r2SCAN+D3(BJ) gives the Pt_Pd defect (next to 10 Cu and 2 Pd) in Pd5Cu7 (space group C2/m, #12) (10% Pt doping) an electronic DOS in a window of about ±0.4 eV centered on the Fermi energy of 0.471 states/eV per atom.
r2SCAN predicts that MgTaCu4 (space group F-43m) has an electronic DOS in a window of about ±0.4 eV centered on the Fermi energy of 0.629 states/eV per atom.
LDA predicts that ordered Ga1.5Al0.5NAs (space group P3m1, #156) has an electronic DOS in a window of about ±0.4 eV centered on the Fermi energy of 0.126 states/eV per atom.
rVV10 gives the Al_Ta defect (site 1 of 2) in 6R-TaSe2 (1 out of 8) (remark: doubtful: the cells may differ in a second way, such as a distortion that only some of them made, so their differences needn't come from the stated change) an electronic DOS in a window of about ±0.4 eV centered on the Fermi energy of 0.496 states/eV per atom.
MS-B86bl predicts that In2Au6SnSb (space group Pmm2, #25) has an electronic DOS in a window of about ±0.4 eV centered on the Fermi energy of 0.371 states/eV per atom.
HSE06 predicts that the Va_Sc^{0} defect in Sc2PdGa3 (space group P63/mmc, #194) (36-atom simulation cell) has an electronic DOS in a window of about ±0.4 eV centered on the Fermi energy of 0.524 states/eV per atom.
AM05 predicts that Nb5BGe3 (space group P63/mcm, #193) has an electronic DOS in a window of about ±0.4 eV centered on the Fermi energy of 0.497 states/eV per atom.
r2SCAN+rVV10 predicts that Zn substituting for Al in Ru2CoCu4Al (space group R3m) (1 in 4) has an electronic DOS in a window of about ±0.4 eV centered on the Fermi energy of 0.570 states/eV per atom, a spin polarization near EF of -8.85 %, a total magnetization of the cell of 13.45 μB and a largest atomic spin magnetic moment of 2.104 μB.
HSE06 gives a neutral Zn vacancy (site 1 of 5) in RhZn15 (space group P312) (48-atom cell) an electronic DOS in a window of about ±0.4 eV centered on the Fermi energy of 0.211 states/eV per atom.
PBEsol predicts that the Cu_Si defect in Y5Si3 (space group P63/mcm, #193) (1 out of 12) has an electronic DOS in a window of about ±0.4 eV centered on the Fermi energy of 0.771 states/eV per atom.
HSE06 gives the Va_Ga^{0} defect in MgPd2Ga (space group P4/mmm, #123) (32-atom simulation cell) an electronic DOS in a window of about ±0.4 eV centered on the Fermi energy of 0.317 states/eV per atom.
HISS gives the Va_Ti^{0} defect (next to 8 Ti and 4 Zn) in Ti6CuZn (space group P4/mmm, #123) (32-atom simulation cell) an electronic DOS in a window of about ±0.4 eV centered on the Fermi energy of 0.906 states/eV per atom.
HSE06 predicts that the P_Bi defect in InBi (space group P4/nmm, #129) (12.5% P doping) has an electronic DOS in a window of about ±0.4 eV centered on the Fermi energy of 0.287 states/eV per atom.
HSE06 predicts that Nb substituting for Hf in Hf2Zr7 (space group P-62m) (1 in 6) has an electronic DOS in a window of about ±0.4 eV centered on the Fermi energy of 0.847 states/eV per atom.
LDA predicts that the Bi_Te defect (site 3 of 3) in ordered Hf0.75Zr0.25S1.25Te0.75 (space group P3m1, #156) (1 out of 12) has an electronic DOS in a window of about ±0.4 eV centered on the Fermi energy of 0.255 states/eV per atom.
HSE06 predicts that the Bi_Si defect in TiSi2 (space group P3212, #153) (1 out of 18) has an electronic DOS in a window of about ±0.4 eV centered on the Fermi energy of 0.300 states/eV per atom.
r2SCAN+D3(BJ)-ATM+SOC gives the Al_Zr^{0} defect (site 2 of 2) in Zr4AlC2Sb (space group P-6m2, #187) (32-atom simulation cell) an electronic DOS in a window of about ±0.4 eV centered on the Fermi energy of 0.403 states/eV per atom.
PBEsol gives the Al_Zn defect in Ti4ZnN3 (space group P63/mmc, #194) (12.5% Al doping) an electronic DOS in a window of about ±0.4 eV centered on the Fermi energy of 0.447 states/eV per atom.
HISS gives Ta substituting for Sc in ScAgGa (space group P63/mmc) (1 in 12) an electronic DOS in a window of about ±0.4 eV centered on the Fermi energy of 0.310 states/eV per atom.
PBEsol predicts that the Zn_Pd defect (12-fold site) in Pd5InSb (space group P4/mmm, #123) (1 out of 20) has an electronic DOS in a window of about ±0.4 eV centered on the Fermi energy of 0.316 states/eV per atom.
r2SCAN gives Pt3Ni (space group P-6m2, #187) (remark: doubtful: the run may have ended in a false, metastable or unconverged electronic or spin state) an electronic DOS in a window of about ±0.4 eV centered on the Fermi energy of 1.116 states/eV per atom, a spin polarization near EF of -42.44 % and a largest atomic spin magnetic moment of 1.119 μB.
PBEsol gives BaY3Ru (space group P63/mmc, #194) an electronic DOS in a window of about ±0.4 eV centered on the Fermi energy of 0.948 states/eV per atom.
HISS gives the Ir_Pt defect in L12 MnPt3 (space group Pm-3m, #221) (1 out of 24) an electronic DOS in a window of about ±0.4 eV centered on the Fermi energy of 0.396 states/eV per atom, a spin polarization near EF of 8.58 % and a largest atomic spin magnetic moment of 4.408 μB.
HSE06 predicts that VWMoRu (space group F-43m, #216) has an electronic DOS in a window of about ±0.4 eV centered on the Fermi energy of 0.764 states/eV per atom.